Relaxed structures from a DFT study of these cases:
- interstitial C in Ta4N5 (I4/m)
- a neutral N vacancy in Ta4N5 (I4/m); the lowest of the inequivalent N sites
- C trapped at a vacancy of N in Ta4N5 (I4/m); the lowest of the inequivalent N sites
- a neutral Ta vacancy in Ta4N5 (I4/m)
- C trapped at a vacancy of Ta in Ta4N5 (I4/m); C next to 1 N, host N displaced off the lattice sites
- C migration by the interstitial mechanism in Ta4N5 (I4/m); on the way C takes a site of N and pushes that atom out

They can include metastable forms, forms that only their symmetry keeps from distorting, and reference structures, such as a clean host or a free molecule. Many lattices were held, and may come from another functional. Learned potentials proposed many of the starting structures, and made any amorphous part.

A supercell (1 C, 75 N and 60 Ta atoms), relaxed in r2SCAN:
136
Lattice="10.3099 -3.4366 6.411 -3.4366 -10.3099 -6.411 3.4366 10.3099 -6.411" pbc="T T T"
Ta 1.955 -0.734 -10.681
N 0.006 -0.008 -10.687
Ta 0.711 1.935 -10.692
N 0.631 -4.764 -8.569
N 6.243 -2.109 -8.568
N 2.111 -0.634 -8.57
N 3.441 3.425 -8.555
N 2.105 6.243 -8.555
N 3.437 -3.436 -8.493
Ta 1.485 -2.715 -8.522
N -0.625 -2.138 -8.524
Ta 4.16 -1.486 -8.524
N 4.738 0.624 -8.524
Ta 2.708 1.488 -8.533
Ta 1.495 4.155 -8.539
Ta 0.698 -4.942 -6.461
Ta 6.176 -1.933 -6.461
Ta 1.933 -0.7 -6.46
Ta -0.729 -8.822 -6.42
Ta 1.942 -7.626 -6.351
N 0.006 -6.886 -6.403
Ta -1.94 -6.156 -6.418
N 2.781 -5.649 -6.408
N -1.331 -4.065 -6.407
N 5.649 -4.092 -6.408
N 1.224 -2.782 -6.408
N 8.206 -2.808 -6.407
N 4.093 -1.224 -6.408
Ta 8.815 -0.718 -6.419
N 6.87 0.013 -6.404
Ta 4.936 0.751 -6.351
N 2.81 1.331 -6.408
Ta 0.719 1.94 -6.417
N 5.572 2.812 -6.44
N 4.068 5.549 -6.387
N 2.813 8.175 -6.44
N 3.437 -3.437 -5.065
Ta 1.484 -9.598 -4.28
N -0.634 -9.016 -4.271
Ta 4.148 -8.363 -4.274
N 2.114 -7.48 -4.27
N 4.723 -6.216 -4.28
Ta 9.598 -5.39 -4.281
Ta 2.744 -5.308 -4.268
N 7.481 -4.759 -4.269
N 0.657 -4.722 -4.279
Ta 5.308 -4.13 -4.269
Ta 1.566 -2.744 -4.27
Ta 8.363 -2.726 -4.276
N 6.219 -2.15 -4.281
N -0.606 -2.113 -4.27
Ta 4.13 -1.565 -4.267
N 2.152 -0.658 -4.278
N 8.998 -0.632 -4.273
N 4.761 0.606 -4.27
Ta 2.728 1.489 -4.281
Ta 9.601 1.502 -4.274
N 7.509 2.141 -4.274
Ta 5.392 2.723 -4.278
N 3.446 3.442 -4.275
Ta 1.503 4.145 -4.276
Ta 8.354 4.171 -4.269
N 6.242 4.77 -4.277
Ta 4.17 5.392 -4.268
N 2.142 6.238 -4.274
N 4.77 7.503 -4.276
C 3.438 -3.437 -3.557
Ta 1.939 -7.625 -2.191
Ta 7.624 -4.934 -2.189
Ta 4.935 0.751 -2.19
N 8.199 4.07 -2.158
N 5.563 -10.933 -2.145
N 8.186 -9.686 -2.144
Ta 6.155 -8.816 -2.129
N 4.068 -8.205 -2.143
Ta 8.82 -7.603 -2.126
N 6.885 -6.869 -2.144
Ta 4.943 -6.172 -2.094
N 2.783 -5.656 -2.134
Ta 0.701 -4.942 -2.094
N 5.656 -4.09 -2.134
N 1.218 -2.784 -2.135
N 8.207 -2.805 -2.144
Ta 6.174 -1.931 -2.095
N 10.936 -1.312 -2.146
N 4.092 -1.218 -2.133
Ta 1.932 -0.703 -2.093
Ta 8.818 -0.719 -2.127
N 6.871 0.011 -2.144
N 2.806 1.329 -2.145
N 9.687 1.312 -2.144
Ta 0.72 1.943 -2.125
Ta 7.603 1.947 -2.127
N 5.574 2.812 -2.112
Ta 6.15 4.923 -2.111
N 10.935 5.575 -2.114
Ta 8.825 6.152 -2.111
N 3.436 -3.437 -0.064
N 7.498 -11.624 0.005
N 6.25 -8.999 0.007
Ta 4.168 -8.36 -0.012
N 4.76 -6.24 0.024
Ta 2.712 -5.388 -0.031
N 7.498 -4.739 -0.029
Ta 5.388 -4.16 -0.03
N 10.299 -3.441 0.007
Ta 1.485 -2.714 -0.03
Ta 8.362 -2.707 -0.012
N 6.241 -2.114 0.023
Ta 4.16 -1.487 -0.031
N 2.114 -0.633 0.023
N 8.999 -0.624 0.006
N 4.74 0.624 -0.029
N 11.622 0.623 0.006
Ta 9.593 1.496 -0.009
N 7.504 2.106 0.004
Ta 12.258 2.707 -0.011
N 10.322 3.442 0.007
Ta 8.378 4.136 -0.05
Ta 9.559 -5.376 0.06
Ta 11.063 5.377 0.06
N 8.187 -9.678 2.138
Ta 8.82 -7.583 2.135
N 6.867 -6.864 2.136
Ta 7.585 -4.919 2.13
N 5.539 -4.067 2.134
N 8.169 -2.801 2.138
Ta 6.141 -1.956 2.144
N 4.068 -1.334 2.133
N 10.944 -1.314 2.14
Ta 8.809 -0.709 2.134
N 6.866 -0.006 2.137
N 9.679 1.313 2.136
Ta 9.559 -5.376 4.221
N 10.301 -3.441 4.268
Ta 8.365 -2.707 4.286

A supercell (1 C, 74 N and 60 Ta atoms), relaxed in r2SCAN:
135
Lattice="10.3099 -3.4366 6.411 -3.4366 -10.3099 -6.411 3.4366 10.3099 -6.411" pbc="T T T"
Ta 1.923 -0.732 -10.69
N 0.022 0.022 -10.685
Ta 0.753 2.037 -10.684
N 0.627 -4.752 -8.566
Ta 4.154 -1.496 -8.571
N 2.125 -0.627 -8.564
Ta 1.472 4.148 -8.606
N 3.436 -3.441 -8.548
Ta 1.493 -2.715 -8.517
N -0.631 -2.133 -8.532
N 6.241 -2.132 -8.538
N 4.748 0.628 -8.548
Ta 2.723 1.502 -8.523
N 3.438 3.442 -8.524
N 2.134 6.229 -8.527
Ta 8.815 -0.732 -6.458
Ta -0.713 -8.807 -6.439
Ta 1.941 -7.595 -6.418
N 0 -6.868 -6.436
Ta -1.967 -6.162 -6.353
Ta 4.923 -6.151 -6.373
N 2.811 -5.553 -6.396
Ta 0.726 -4.94 -6.443
N -1.303 -4.082 -6.433
N 5.565 -4.072 -6.433
N 1.314 -2.814 -6.397
N 8.187 -2.81 -6.385
Ta 6.142 -1.945 -6.387
N 4.066 -1.306 -6.425
Ta 1.942 -0.724 -6.432
N 6.877 -0.003 -6.409
Ta 4.936 0.72 -6.413
N 2.8 1.313 -6.399
Ta 7.588 1.946 -6.369
Ta 0.716 1.951 -6.436
N 5.563 2.811 -6.409
N 4.062 5.555 -6.397
N 2.806 8.176 -6.427
Ta 1.478 -9.584 -4.272
N -0.632 -9.017 -4.275
Ta 4.156 -8.377 -4.274
N 2.126 -7.509 -4.276
N 4.759 -6.255 -4.273
C -2.043 -6.224 -4.274
Ta 2.722 -5.375 -4.28
Ta 9.59 -5.366 -4.273
N 0.651 -4.724 -4.272
N 7.481 -4.748 -4.276
Ta 5.369 -4.154 -4.276
N 3.431 -3.425 -4.276
Ta 1.493 -2.71 -4.279
Ta 8.4 -2.75 -4.273
N -0.633 -2.098 -4.276
N 6.242 -2.12 -4.273
Ta 4.155 -1.48 -4.277
N 2.118 -0.628 -4.272
N 9.008 -0.65 -4.275
N 4.748 0.623 -4.276
Ta 2.714 1.476 -4.273
Ta 9.61 1.481 -4.273
N 7.504 2.109 -4.275
Ta 5.363 2.717 -4.272
N 3.434 3.435 -4.275
Ta 1.509 4.161 -4.274
Ta 8.374 4.151 -4.277
N 6.236 4.732 -4.272
Ta 4.162 5.391 -4.28
N 2.109 6.255 -4.274
N 4.743 7.508 -4.273
N 5.548 -10.938 -2.163
Ta 6.151 -8.809 -2.184
Ta 8.813 -7.592 -2.189
N 6.87 -6.869 -2.156
Ta 4.921 -6.151 -2.174
N 2.809 -5.554 -2.156
Ta 7.596 -4.926 -2.156
N 1.314 -2.812 -2.154
N 8.187 -2.811 -2.163
Ta 6.143 -1.945 -2.16
N 2.801 1.314 -2.15
Ta 7.588 1.947 -2.181
Ta 8.818 6.153 -2.18
N 8.163 -9.673 -2.131
N 4.068 -8.178 -2.113
Ta 1.941 -7.596 -2.133
Ta 0.726 -4.937 -2.101
N 5.565 -4.073 -2.117
N 4.068 -1.305 -2.126
N 10.931 -1.326 -2.135
Ta 1.942 -0.724 -2.113
Ta 8.814 -0.732 -2.093
N 6.876 -0.002 -2.14
Ta 4.936 0.72 -2.139
N 9.655 1.306 -2.112
Ta 0.716 1.95 -2.115
N 5.561 2.812 -2.139
N 8.183 4.074 -2.123
Ta 6.149 4.925 -2.107
N 10.944 5.556 -2.131
N 7.495 -11.636 -0.002
N 6.219 -9.005 -0.025
N 4.749 -6.236 -0.017
Ta 2.713 -5.385 -0.026
Ta 9.593 -5.373 0.016
N 7.509 -4.751 -0.006
Ta 5.383 -4.157 0.043
N 3.437 -3.442 0
N 10.308 -3.432 -0.011
Ta 1.493 -2.716 -0.028
Ta 8.36 -2.718 -0.039
N 6.241 -2.13 -0.013
Ta 4.154 -1.496 0.024
N 2.123 -0.627 0.013
N 8.985 -0.628 0.026
N 4.746 0.629 0
N 11.599 0.636 -0.007
Ta 9.587 1.498 0.045
N 7.505 2.133 -0.025
N 10.306 3.441 0.018
Ta 11.032 5.385 0.016
Ta 12.247 2.719 0.052
Ta 8.828 -7.604 2.136
N 6.882 -6.881 2.137
Ta 7.583 -4.927 2.139
N 5.543 -4.061 2.137
N 8.173 -2.793 2.136
Ta 6.155 -1.932 2.134
N 4.059 -1.32 2.138
N 10.955 -1.306 2.136
Ta 8.817 -0.722 2.138
N 6.866 0.001 2.136
N 9.694 1.321 2.136
Ta 9.592 -5.375 4.255
N 10.308 -3.433 4.283
Ta 8.36 -2.718 4.31

A supercell (1 C, 75 N and 59 Ta atoms), relaxed in r2SCAN:
135
Lattice="10.3099 -3.4366 6.411 -3.4366 -10.3099 -6.411 3.4366 10.3099 -6.411" pbc="T T T"
Ta 1.946 -0.713 -10.664
Ta 0.726 1.944 -10.635
N 0.643 -4.745 -8.586
Ta 1.487 -2.718 -8.597
N -0.63 -2.12 -8.551
N 6.234 -2.139 -8.578
N 4.755 0.668 -8.562
Ta 2.708 1.503 -8.579
N 3.433 -3.419 -8.543
Ta 4.169 -1.462 -8.488
N 2.13 -0.626 -8.538
N 3.469 3.422 -8.518
Ta 1.513 4.142 -8.533
N 2.133 6.236 -8.546
Ta -0.736 -8.8 -6.413
Ta 1.885 -7.552 -6.41
N -0.027 -6.828 -6.411
Ta -1.959 -6.132 -6.408
N 2.794 -5.555 -6.411
Ta 0.725 -4.877 -6.412
N -1.335 -4.055 -6.413
N 5.566 -4.06 -6.411
N 1.28 -2.791 -6.409
N 8.189 -2.804 -6.41
Ta 6.163 -1.926 -6.411
N 4.02 -1.414 -6.412
Ta 8.811 -0.752 -6.414
Ta 1.927 -0.722 -6.414
N -0.001 -0.005 -6.412
N 6.911 0.019 -6.411
Ta 4.945 0.609 -6.41
N 2.796 1.279 -6.41
Ta 0.713 1.949 -6.413
N 5.547 2.72 -6.411
N 3.93 5.572 -6.411
N 2.818 8.175 -6.411
Ta 5.425 2.733 -4.408
Ta 8.272 4.156 -4.366
Ta 4.177 5.355 -4.369
Ta 1.511 -9.599 -4.281
N -0.622 -8.984 -4.3
Ta 4.174 -8.311 -4.349
N 2.149 -7.503 -4.274
Ta 2.715 -5.358 -4.298
Ta 9.594 -5.386 -4.279
N 7.503 -4.75 -4.278
Ta 5.364 -4.162 -4.308
N 3.433 -3.419 -4.278
N 10.308 -3.437 -4.266
N -0.632 -2.12 -4.271
Ta 4.169 -1.461 -4.335
N 2.13 -0.627 -4.286
N 9.003 -0.632 -4.298
N 4.756 0.667 -4.26
Ta 9.62 1.52 -4.302
N 3.468 3.422 -4.304
Ta 1.512 4.142 -4.292
N 2.132 6.236 -4.276
N 4.776 7.499 -4.305
N 4.752 -6.223 -4.237
N 0.643 -4.744 -4.237
Ta 1.487 -2.718 -4.222
Ta 8.362 -2.723 -4.242
N 6.234 -2.139 -4.244
Ta 2.708 1.501 -4.242
N 7.523 2.12 -4.242
N 6.195 4.685 -4.197
N 8.187 -9.68 -2.153
N 4.086 -8.19 -2.169
N 2.759 -5.625 -2.214
N 5.533 -4.073 -2.154
N 4.077 -1.277 -2.173
Ta 1.946 -0.713 -2.155
Ta 8.811 -0.725 -2.176
N 9.673 1.306 -2.165
Ta 0.726 1.945 -2.186
N 8.189 4.087 -2.174
N 5.565 -10.941 -2.115
Ta 6.183 -8.789 -2.11
Ta 8.822 -7.582 -2.134
N 6.853 -6.859 -2.147
Ta 7.577 -4.946 -2.144
N 1.341 -2.812 -2.107
N 8.187 -2.817 -2.121
Ta 6.166 -1.916 -2.095
N 10.928 -1.321 -2.113
N 6.897 0.035 -2.14
Ta 4.949 0.712 -2.132
N 2.815 1.328 -2.112
Ta 7.611 2 -2.062
N 5.585 2.807 -2.137
Ta 6.151 4.951 -2.113
N 10.94 5.559 -2.134
Ta 8.801 6.148 -2.103
Ta 1.99 -7.576 -2.002
Ta 4.834 -6.154 -2.044
Ta 0.74 -4.955 -2.043
N 7.527 -11.606 0
N 6.243 -9.012 0
Ta 4.188 -8.294 0
N 4.91 -6.341 0
Ta 9.557 -5.383 -0.001
N 7.477 -4.738 0.001
C 3.139 -4.26 0
Ta 5.368 -4.254 0
N 3.603 -3.076 -0.001
Ta 1.492 -2.815 -0.002
Ta 8.371 -2.712 -0.003
N 6.257 -2.118 -0.001
Ta 4.294 -1.198 0.001
N 2.168 -0.631 0.001
N 9.005 -0.63 0.002
N 11.615 0.638 -0.002
N 4.836 0.765 -0.001
Ta 9.577 1.488 0
N 7.475 2.116 0
Ta 12.209 2.727 0.002
N 10.27 3.449 0
Ta 8.348 4.168 0
Ta 11.033 5.381 -0.001
Ta 8.821 -7.582 2.131
N 6.853 -6.859 2.146
Ta 7.577 -4.945 2.145
N 8.186 -2.816 2.119
Ta 6.166 -1.916 2.094
N 10.93 -1.321 2.112
N 6.897 0.035 2.139
N 8.188 -9.68 2.154
N 5.531 -4.072 2.154
N 4.077 -1.279 2.174
Ta 8.812 -0.725 2.179
N 9.673 1.306 2.165
Ta 8.363 -2.723 4.245
Ta 9.595 -5.387 4.279
N 10.308 -3.437 4.267

A supercell (1 C, 75 N and 59 Ta atoms), relaxed in r2SCAN:
135
Lattice="10.3099 -3.4366 6.411 -3.4366 -10.3099 -6.411 3.4366 10.3099 -6.411" pbc="T T T"
Ta 1.937 -0.718 -10.624
Ta 0.73 1.945 -10.625
N 0.631 -4.745 -8.56
N 3.418 -3.452 -8.56
Ta 1.504 -2.713 -8.572
N 6.252 -2.147 -8.552
N 4.753 0.65 -8.562
Ta 2.713 1.505 -8.569
Ta 1.525 4.151 -8.575
N -0.627 -2.114 -8.528
Ta 4.173 -1.483 -8.504
N 2.128 -0.62 -8.533
N 3.482 3.417 -8.522
N 2.16 6.247 -8.517
N 2.79 -5.573 -6.475
Ta 8.818 -0.753 -6.461
Ta 0.708 1.944 -6.45
Ta -0.714 -8.829 -6.435
N -0.012 -6.852 -6.418
Ta 4.917 -6.155 -6.384
Ta -1.939 -6.144 -6.389
Ta 0.733 -4.889 -6.417
N -1.313 -4.077 -6.414
N 5.564 -4.073 -6.429
N 1.299 -2.804 -6.392
N 8.185 -2.811 -6.375
Ta 6.159 -1.931 -6.399
N 4.028 -1.389 -6.407
Ta 1.929 -0.728 -6.442
N -0.005 -0.012 -6.436
N 6.907 0.012 -6.413
Ta 4.95 0.632 -6.423
N 2.792 1.282 -6.399
N 5.561 2.732 -6.427
N 4.081 5.638 -6.423
N 2.745 8.228 -6.38
C 6.923 5.827 -5.381
N 6.253 5.038 -4.528
Ta 4.162 -8.338 -4.357
Ta 5.419 2.747 -4.417
Ta 8.444 4.12 -4.388
Ta 1.504 -9.631 -4.275
N -0.617 -8.999 -4.306
N 2.147 -7.529 -4.298
Ta 2.721 -5.38 -4.329
N 7.485 -4.742 -4.287
Ta 5.37 -4.174 -4.318
N 3.433 -3.438 -4.291
N -0.625 -2.133 -4.291
Ta 4.158 -1.499 -4.325
N 2.13 -0.628 -4.298
N 9.013 -0.642 -4.304
N 4.748 0.707 -4.265
Ta 9.613 1.498 -4.311
N 7.518 2.16 -4.268
N 3.432 3.414 -4.323
Ta 1.49 4.172 -4.283
Ta 4.094 5.371 -4.328
N 4.687 7.521 -4.293
N 4.761 -6.244 -4.25
Ta 9.568 -5.36 -4.175
N 0.661 -4.751 -4.242
N 10.3 -3.426 -4.236
Ta 1.484 -2.708 -4.195
Ta 8.344 -2.711 -4.219
N 6.226 -2.139 -4.238
Ta 2.708 1.486 -4.233
N 4.085 -8.213 -2.181
Ta 8.832 -7.609 -2.196
N 6.851 -6.869 -2.153
N 2.77 -5.613 -2.209
Ta 1.953 -0.727 -2.153
N 9.677 1.3 -2.175
Ta 0.731 1.945 -2.167
N 5.574 2.801 -2.201
N 8.154 4.097 -2.201
Ta 6.111 4.9 -2.158
N 5.553 -10.944 -2.135
N 8.179 -9.693 -2.132
Ta 6.184 -8.78 -2.113
Ta 4.81 -6.155 -2.091
Ta 0.768 -4.977 -2.056
Ta 7.565 -4.969 -2.128
N 5.526 -4.1 -2.121
N 1.393 -2.838 -2.109
N 8.182 -2.83 -2.133
Ta 6.139 -1.944 -2.096
N 4.07 -1.301 -2.148
N 10.927 -1.32 -2.121
Ta 8.798 -0.724 -2.14
N 0.007 0.01 -2.14
N 6.88 0.016 -2.137
Ta 4.947 0.724 -2.13
N 2.817 1.326 -2.124
Ta 7.607 1.976 -2.086
N 10.962 5.534 -2.114
Ta 8.772 6.159 -2.106
Ta 2.008 -7.601 -2.023
N 4.92 -6.341 -0.071
Ta 8.365 -2.726 -0.058
N 7.534 -11.613 0.008
N 6.254 -9.019 -0.009
Ta 4.188 -8.307 -0.013
Ta 9.571 -5.413 -0.036
N 7.501 -4.747 0.026
Ta 1.27 -2.633 -0.041
N 6.215 -2.17 0.014
Ta 4.237 -1.364 0.039
N 2.147 -0.673 0.021
N 8.993 -0.64 0.025
N 4.791 0.637 0.006
N 11.606 0.641 -0.019
Ta 9.568 1.476 -0.028
N 7.475 2.102 -0.02
Ta 5.344 2.713 -0.043
Ta 12.263 2.693 0.021
N 10.291 3.411 -0.012
Ta 11.02 5.354 -0.02
Ta 5.393 -4.285 0.075
N 3.338 -3.402 0.3
N 8.209 -9.7 2.134
N 8.209 -2.805 2.119
Ta 6.171 -1.923 2.122
N 10.95 -1.32 2.1
N 6.9 0.014 2.134
N 12.38 2.828 2.123
Ta 8.851 -7.628 2.167
N 6.924 -6.867 2.154
Ta 7.642 -4.9 2.205
N 5.664 -4.069 2.226
N 4.057 -1.319 2.181
Ta 8.832 -0.743 2.191
N 9.669 1.289 2.152
Ta 9.645 -5.389 4.261
Ta 8.363 -2.73 4.29

A supercell (1 C, 75 N and 59 Ta atoms), relaxed in r2SCAN:
135
Lattice="10.3099 -3.4366 6.411 -3.4366 -10.3099 -6.411 3.4366 10.3099 -6.411" pbc="T T T"
Ta 1.946 -0.716 -10.662
N -0.002 -0.003 -10.671
Ta 0.724 1.942 -10.639
N 0.644 -4.747 -8.589
Ta 1.487 -2.716 -8.601
N 6.233 -2.146 -8.579
N 4.752 0.661 -8.566
Ta 2.705 1.496 -8.577
N 2.135 6.233 -8.552
N 3.428 -3.424 -8.54
N -0.629 -2.121 -8.542
Ta 4.17 -1.465 -8.488
N 2.128 -0.631 -8.535
N 3.466 3.415 -8.516
Ta 1.511 4.143 -8.518
Ta -0.747 -8.811 -6.412
Ta 1.879 -7.543 -6.411
N -0.032 -6.842 -6.411
Ta -1.955 -6.13 -6.409
N 2.796 -5.56 -6.411
Ta 0.714 -4.887 -6.411
N 5.569 -4.064 -6.411
N -1.345 -4.049 -6.412
N 1.274 -2.794 -6.41
N 8.191 -2.802 -6.41
Ta 6.162 -1.932 -6.411
N 4.023 -1.416 -6.411
Ta 1.929 -0.723 -6.413
Ta 8.809 -0.749 -6.413
N -0.001 -0.002 -6.412
N 6.904 0.013 -6.411
Ta 4.941 0.611 -6.411
N 2.802 1.277 -6.41
Ta 0.719 1.945 -6.412
N 5.541 2.72 -6.411
N 3.946 5.579 -6.411
N 2.81 8.186 -6.411
Ta 5.426 2.724 -4.407
Ta 8.271 4.146 -4.356
Ta 4.172 5.344 -4.369
Ta 1.505 -9.616 -4.297
N -0.624 -8.988 -4.298
Ta 4.169 -8.321 -4.349
N 2.144 -7.517 -4.279
Ta 2.71 -5.367 -4.303
Ta 9.597 -5.392 -4.267
N 7.503 -4.753 -4.29
Ta 5.355 -4.164 -4.303
N 3.428 -3.424 -4.282
N -0.629 -2.121 -4.28
Ta 4.17 -1.465 -4.334
N 2.128 -0.631 -4.288
N 8.999 -0.635 -4.302
N 4.752 0.661 -4.255
Ta 9.613 1.518 -4.304
N 3.466 3.415 -4.306
Ta 1.51 4.144 -4.306
N 2.134 6.234 -4.269
N 4.774 7.494 -4.306
N 4.747 -6.231 -4.241
N 0.644 -4.747 -4.234
Ta 1.487 -2.716 -4.219
Ta 8.363 -2.724 -4.237
N 6.232 -2.145 -4.243
Ta 2.705 1.495 -4.244
N 7.516 2.107 -4.24
N 6.193 4.672 -4.182
N 8.182 -9.678 -2.159
N 4.08 -8.203 -2.171
N 2.756 -5.638 -2.229
Ta 7.574 -4.954 -2.17
N 5.533 -4.086 -2.156
N 4.075 -1.288 -2.181
Ta 1.945 -0.715 -2.158
Ta 8.813 -0.729 -2.181
N -0.002 -0.003 -2.15
N 9.671 1.305 -2.166
Ta 0.723 1.942 -2.182
N 8.184 4.079 -2.17
N 5.561 -10.944 -2.111
Ta 6.176 -8.791 -2.107
Ta 8.827 -7.588 -2.118
N 6.854 -6.865 -2.146
Ta 4.834 -6.163 -2.055
N 1.338 -2.817 -2.106
N 8.187 -2.823 -2.117
Ta 6.168 -1.923 -2.089
N 10.929 -1.321 -2.116
N 6.894 0.026 -2.136
Ta 4.943 0.694 -2.114
N 2.813 1.323 -2.114
Ta 7.606 1.989 -2.062
N 5.58 2.793 -2.132
Ta 6.147 4.942 -2.108
N 10.94 5.556 -2.122
Ta 8.791 6.146 -2.108
Ta 1.99 -7.586 -2.004
Ta 0.735 -4.965 -2.042
N 7.522 -11.606 0
N 6.24 -9.008 0
Ta 4.175 -8.3 0
N 4.866 -6.313 0
Ta 9.567 -5.376 -0.001
N 7.495 -4.731 0
N 3.057 -4.264 0
Ta 5.427 -4.286 0
C 3.602 -3.145 0
Ta 1.482 -2.793 -0.001
Ta 8.37 -2.703 -0.003
N 6.274 -2.108 0
Ta 4.27 -1.251 0.001
N 2.147 -0.614 0.001
N 9.01 -0.631 0.001
N 11.623 0.633 -0.001
N 4.822 0.763 0
Ta 9.582 1.485 0
N 7.476 2.111 0
Ta 12.214 2.725 0.002
N 10.276 3.447 0
Ta 8.353 4.162 0
Ta 11.036 5.383 -0.001
Ta 8.827 -7.588 2.115
N 6.855 -6.865 2.145
N 8.186 -2.822 2.116
Ta 6.168 -1.923 2.089
N 10.93 -1.321 2.115
N 6.894 0.026 2.136
N 8.183 -9.679 2.16
Ta 7.574 -4.953 2.171
N 5.533 -4.086 2.156
N 4.075 -1.289 2.182
Ta 8.814 -0.729 2.184
N 9.671 1.305 2.166
Ta 8.363 -2.724 4.239
Ta 9.597 -5.392 4.267
